With r2SCAN+rVV10, we obtain for cubic LuNiSb(110) deposited on cubic Si(110) a work per unit area to separate the interface into two free surfaces of 2.21 J m⁻², a minimum distance across the interface d_min of 2.27 Å and an interface dipole Δ of -1.19 eV.
Calculations on orthorhombic NiSi(111) deposited on tetragonal TiAl(101) with r2SCAN+rVV10 yield a work per unit area to separate the interface into two free surfaces of 3.55 J m⁻², a minimum distance across the interface d_min of 2.19 Å and a contact potential Vc of 0.11 eV.
Calculations on Pt(111) on ZrO2(001) (baddeleyite structure) with r2SCAN+rVV10 (remark: this method failed a lab check: a work of adhesion's change between two substrates) yield a reversible work per unit area to separate the interface into two free surfaces of 1.41 J m⁻², an adhesion energy Wad (capped at twice the metal's surface energy) of 1.41 J m⁻² and a wetting angle θ of 109 degrees.
Calculations on Cmcm ScGe(010) on I-4m2 KGa3(112) with r2SCAN+rVV10 (remark: this method failed a lab check: work of separation) yield a work per unit area to separate the interface into two free surfaces of 1.23 J m⁻².